First-principles data

Task: estimate the r2SCAN+rVV10//rev-vdW-DF2 result for cyclo[CH2CH2CHCHCH] adsorbed on Mo(321) (remark: the same calculation in rev-vdW-DF2 missed its lab check).
Answer: energy of formation from CH₄(g) and H₂(g) 3.46 eV

Task: estimate the optB88-vdW on rev-vdW-DF2 geometries result for an ordered monolayer of the carboxylic acid C7H6O2 (R-COOH → RCOO* + ½ H2, R = phenyl) on bare Co(0001) (3.81 molecules per nm², 2 per cell) (remark: not checked against measurements; uncertain by about 0.2 μB).
Answer: coating-induced spin moment change of the ferromagnetic slab -0.1 μB per molecule

Task: estimate the r2SCAN+rVV10 result for HfCp(NMe2)3 adsorbed on Si(111), with one H on each top Si atom (coverage 0.87 per nm², intact).
Answer: surface deformation energy 0.01 eV, distortion energy of the adsorbate, E_dist,ads 0.02 eV, interaction energy of the deformed adsorbate and surface -0.56 eV and nonlocal dispersion contribution to the adsorption energy -0.49 eV

Task: estimate the r2SCAN+rVV10 result for one Xe atom in sp²-bonded a-BN (at one cell's bottleneck, in a ring of 7 B and 7 N atoms, centred 1.55 Å from the nearest atom of the undisturbed glass, closest contact Xe to B 2.44 Å) (remark: not checked against measurements; the glass is a bond-switching model; bonds of the glass change).
Answer: percolation barrier for permeation through the glass, measured from the free gas 6.48 eV, diffusion activation energy ED (maximum along the most favourable pathway through the glass, measured from the most stable site) 6.64 eV and change in the permeation barrier due to zero-point motion 0.02 eV

Q: What does r2SCAN+rVV10//rev-vdW-DF2 give for atomic Al adsorbed on Al-terminated RuAl(100) (1.07 nm² cell) (remark: not checked against measurements; lies above a mixture of thinner and denser layers in rev-vdW-DF2)?
A: The average formation energy per adsorbate at a coverage of 3.7 nm⁻², relative to bulk Al is 0.26 eV, the average formation energy per adsorbate at a coverage of 5.6 nm⁻², relative to bulk Al is 0.20 eV, the average formation energy per adsorbate at a coverage of 7.4 nm⁻², relative to bulk Al is 0.13 eV, the average formation energy per adsorbate at a coverage of 9.3 nm⁻², relative to bulk Al is 0.14 eV and the average formation energy per adsorbate at a coverage of 11.2 nm⁻², relative to bulk Al is 0.11 eV.

Q: What does rev-vdW-DF2//r2SCAN+rVV10 give for PH3 adsorbed on a free monolayer of MoS2 (coverage 0.72 per nm², intact) (remark: not checked against measurements)?
A: The adsorbate binding energy Eb (more negative = stronger binding) is -0.19 eV.

Q: What does r2SCAN+rVV10 give for a vacancy of Se beside a vacancy of Se across the layer in free-standing monolayer GeSe (puckered)?
A: The preferred charge state when the Fermi level lies at the middle of the band gap is 0.00 e.

Task: estimate the r2SCAN meta-GGA result for an In atom (bonded to 6 O at 2.12 to 2.30 Å) in amorphous 2:1:3 indium-gallium-zinc oxide (defect-free, quenched sample 1) (remark: such values missed their lab check, which had only other elements; a learned potential made the glass).
Answer: indium-115 quadrupolar coupling C_Q 116 MHz and quadrupolar asymmetry 0.79

Q: What does CCSD(T)//ωB97X-D3(BJ) give for the gas-phase ion-pair formation e⁻ + Mg(SMe)2 → Mg(SMe)⁺ + SMe⁻ + e⁻ (remark: not checked against measurements)?
A: The thermochemical onset at 0 K is 8.47 eV.

Q: What does LC-ωPBE-D3(BJ)/SMD//B3LYP-D4 give for the wet-etch step in which aqueous OH⁻ breaks the Ge-O bond of the GeO₂ cluster model GeCl(OH)₂-OGeH₃ (3 further explicit waters, etchant at 1 mol/L, an alternative to the lowest path found, associative path) (remark: this method missed its lab check)?
A: The activation free energy at 25 °C (largest rise from the reactants or any earlier minimum) is 59.5 kJ mol⁻¹.

Q: What does HSE06 (relaxed in HSE06) give for F_O in a-Ga₂O₃ (at an O site originally bonded to Ga at 1.79 Å, Ga at 1.86 Å, Ga at 1.98 Å, Fermi level at the conduction band minimum, against ½F2 and ½O2) (remark: a learned potential made the glass; not checked against measurements; one site in one model; the ion has left its site, so it's more like an interstitial near a neutral vacancy)?
A: The formation energy in charge state -1 is 0.54 eV.

Task: estimate the harmonic transition-state theory on rev-vdW-DF2 result for the reaction Ir(acac)* + O* → Ir* + CH3C(O)2CHC(CH3)O* on Ir(211) (acac: acetylacetonate) (remark: this method missed its lab check on barriers; the barrier may be too low, as DFT didn't follow the whole path; only an estimate, as no saddle converged).
Answer: log10 of the forward rate coefficient in s⁻¹ per surface site at 200 °C, for unit coverages of the reactants -3.4, log10 of the forward rate coefficient in s⁻¹ per surface site at 300 °C, for unit coverages of the reactants -0.4, log10 of the forward rate coefficient in s⁻¹ per surface site at 400 °C, for unit coverages of the reactants 1.6 and log10 of the reverse rate coefficient in s⁻¹ per surface site at 300 °C, for unit coverages of the reacting species 9.8